crystal; symmetry; system; functional; remark; result; lab value
YSb₂O₄Cl; P2₁/c; -; DFT-PBE; -; V/N 17.0 Å³ per atom; -
RbLaHf2O6; P4/nbm; -; DFT-r2SCAN; -; "density ρ 8.07 g/cm³; cohesive energy per atom 6.97 eV per atom"; -
Hg₃SO₄; P1̄; -; DFT-HSE06; -; calculated energy gap 2.70 eV; -
SrW₂O₇; I4/mmm; -; DFT-r2SCAN; -; calculated energy gap 0.86 eV; -
Li2ZnGeO4; Pmn21; -; DFT-r2SCAN; -; V/N 10.7 Å³ per atom; -
KMoCl4; P-1; -; r²SCAN+rVV10; -; "density ρ 2.99 g/cm³; cohesive energy per atom 3.64 eV per atom"; -
LuCuS₂; P2₁/c; -; DFT-r2SCAN; -; incompressibility 92 GPa; -
ScMn₆Ge₆; P6/mmm; -; DFT-PBE; -; "density ρ 7.31 g/cm³; cohesive energy per atom 4.14 eV per atom; density of states at the Fermi level 0.32 per eV per atom"; -
LaAc3Fe4O12; R-3c; -; r²SCAN+U; -; "max. atomic moment 3.92 Bohr magnetons; saturation magnetization 0.00 T; energy gain of the FM state over the most stable alternative spin configuration -266 meV per magnetic atom"; -
PoOS; P4/nmm; -; DFT-HSE06; -; calculated energy gap 1.48 eV; -
RbK₂Mg₂F₇; I4/mmm; -; DFT-r2SCAN; -; V/N 14.2 Å³ per atom; -
Yb₂Pt₂Br; R3̄m; -; DFT-r2SCAN; -; "density ρ 10.57 g/cm³; energy above the lowest-energy combination of other phases 176 meV atom⁻¹; cohesive energy per atom 4.64 eV per atom; density of states at the Fermi level 0.80 per eV per atom"; -
BiCuSCl2; Cmcm; -; vdW-DF3-opt2; -; formation enthalpy -0.74 eV per atom; -
La₃GdO₄Cl₄; Pmm2; -; DFT-r2SCAN; -; "density ρ 5.65 g/cm³; energy above the lowest-energy combination of other phases 7 meV atom⁻¹; cohesive energy per atom 6.17 eV per atom"; -
La₂BiTeI; R3m; -; DFT-HSE06; -; calculated lowest direct bandgap 1.88 eV; -
Hg₃Re₂O₈; P1̄; -; DFT-HSE06; -; calculated lowest direct bandgap 2.88 eV; -
V₃Co₂Si; Fd3̄m; -; DFT-r2SCAN; -; calculated energy gap 0.00 eV; -
Na2PtC2; P-3m1; -; r²SCAN+rVV10; -; "shear modulus of elasticity 26 GPa; Young's modulus of elasticity 68 GPa"; -
Ca₃(CN₂)Te₂; C2/m; -; DFT-r2SCAN; -; V/N 23.6 Å³ per atom; -
Sn; I4̄2d; nonmagnetic calculation; DFT-r2SCAN; -; formation enthalpy 0.15 eV per atom; Sn (grey tin, Fd-3m): formation enthalpy = -2.09 kJ/mol, or -0.0217 eV/atom (298 K, relative to white tin)
Fe₂WN₃; P6̄m2; -; DFT-r2SCAN; -; magnetic moment per atom 0.00 μB per atom; -
Al₁₇Mo₄S₃₂; R3m; compare: mixture; DFT (LDA); -; "V0 (LDA) 17.52 Å³ per atom; LDA-calculated formation enthalpy ΔHf at 0 K -1.112 eV per atom; highest LDA on-site magnetic moment 0.12 Bohr magnetons"; -
rhombohedral CsGeBr3; R3m; -; vdW-DF-cx; -; density ρ 4.33 g/cm³; -
Mn2Fe2Cu; P4/nmm; -; DFT-r2SCAN; -; "max. atomic moment 3.65 Bohr magnetons; saturation magnetization 0.00 T; absolute value of the spin polarization at EF 0.0 %; energy gain of the FM state over the most stable alternative spin configuration -143 meV per magnetic atom"; -
In₃Hf₄Ta₃O₂₀; P1̄; -; r²SCANh; -; "calculated lowest direct bandgap 5.24 eV; calculated energy gap including spin-orbit interaction 5.22 eV; density ρ 8.80 g/cm³; energy above the lowest-energy combination of other phases 16 meV atom⁻¹"; -
scheelite-type LiHoF₄; -; -; DFT-HSE06; -; "density ρ 5.81 g/cm³; energy above the lowest-energy combination of other phases -34 meV atom⁻¹"; density = 5.72 g/cm³ (scheelite)
Ba₂LaBiO₆; R3̄; -; G0W0 from r²SCAN (with r²SCAN's spin-orbit coupling added); -; "calculated direct bandgap Eg,dir (G0W0 with SOC) 4.65 eV; calculated difference between the direct and fundamental band gaps (G0W0+SOC) 0.45 eV"; -
Ba₂InBSe₅; Pm; -; DFT-r2SCAN; -; V/N 30.3 Å³ per atom; -
RhPdAs; P4/nmm; -; DFT-r2SCAN; -; calculated energy gap 0.00 eV; -
Nd₂ZnGa; P4/mmm; -; DFT-r2SCAN; 4f moments left out; magnetic moment per atom 0.00 μB per atom; -
Rb₅K₂Pb₈; R3̄m; -; DFT-r2SCAN; -; V/N 44.1 Å³ per atom; -
YFe₄B₁₂; Immm; -; DFT-r2SCAN; -; "shear modulus of elasticity 74 GPa; Young's modulus of elasticity 182 GPa"; -